| Compound | System | Method | Remark | Infrared intensity per cell for polarization perpendicular to the surface [km/mol] |
|---|---|---|---|---|
| α-cristobalite SiO2(101) with 4.9 single silanols per nm² | band of the Si-O stretch of OH bonded to Si (mixed with the bend of OH bonded to Si; motion of the slab's own bonds; the higher in wavenumber of 2 such; one mode per cell) at the reacting site after the step O-Hf(C5H5)(NMe2)2* → O-HfH(C5H5)(NMe2)* + MeN=CH2 (earlier: HfCp(NMe2)3 binds at O-H and loses NMe2 as HNMe2), 1.6 nm² cell | rev-vdW-DF2 | not checked against measurements; the product may have lower forms | 2.9 |